First-principles data

## intermetallic Ag$_{12}$In$_{3}$Sn [#123]
HSE06 results
density of states within about 0.4 eV of the Fermi level: 0.254 states/eV per atom

## cobalt scandium oxide CoSc$_{2}$O [#166], -3% uniaxial strain along [0001]
SOGGA results
volume: 13 Å³/atom

## InGaAl₅P₇ [R3m]
PBEsol+D3(BJ) results
energy of formation: -0.4 eV/atom

## Sr4Sb2O [I4mm]
LDA results
remark: doubtful
energy of formation: -1.9 eV/atom